Simulation summary

Compound & Symmetry & Theory & Calculated density [g/cc] & E$_{compound}$ − E$_{competing}$ phases [meV per atom] & Energy of cohesion [eV/atom] & observed \\
\hline
BaCO3 & Pmmn & DFT (r2SCAN) & 4.93 & 47 & 6.04 & BaCO3 (Pnma): density = 4.3 g/cm³ (288 K) \\